DFT results

Task: estimate the r2SCAN+rVV10 result for Ba1 Ge1 (Pnma).
Answer: bulk modulus B 38 GPa

Task: estimate the r2SCAN+rVV10 result for Cu1 Pb24 Sn7 Te32 (R3m).
Answer: bulk modulus B 38 GPa

Task: estimate the r2SCAN+rVV10 result for ordered Cd0.25Zn0.75Se (P-43m).
Answer: bulk modulus B 64 GPa

Task: estimate the r²SCAN result for La2Co2Ge2C (C2/m).
Answer: bulk modulus B 90 GPa

Q: What does r2SCAN+rVV10 give for La3 O1 Sb1 (Pm-3m)?
A: The bulk modulus B is 82 GPa.

Task: estimate the r2SCAN+U+rVV10 result for As1 Bi1 Ni1 O5 (P-1).
Answer: bulk modulus B 82 GPa

Q: What does r²SCAN give for Mo1 O5 Y2 (Pnma)?
A: The bulk modulus B is 200 GPa.

Task: estimate the r²SCAN result for Na1 Sb1 Sr1 (Pnma).
Answer: bulk modulus B 30 GPa

Q: What does r²SCAN give for L11 PtCu?
A: The bulk modulus B is 219 GPa.

Task: estimate the r2SCAN+rVV10 result for In32 P31 Si1 (P-43m).
Answer: bulk modulus B 70 GPa

Q: What does r2SCAN+rVV10 give for Gd2 Hg1 (Pnma)?
A: The bulk modulus B is 57 GPa.

Q: What does r2SCAN+U+rVV10 give for Cu8 O32 Re1 V7 (Cm)?
A: The bulk modulus B is 92 GPa.

Task: estimate the r²SCAN result for ordered SrGa1.5Al0.5 (P-6m2).
Answer: bulk modulus B 46 GPa

Q: What does r²SCAN give for Ba3SrO4 (Pm-3m)?
A: The bulk modulus B is 79 GPa.

Q: What does r²SCAN give for Ni6 Pr3 Si2 (Im-3m)?
A: The bulk modulus B is 111 GPa.

Q: What does r²SCAN give for O4 P1 Pr1 (I41/amd)?
A: The bulk modulus B is 134 GPa.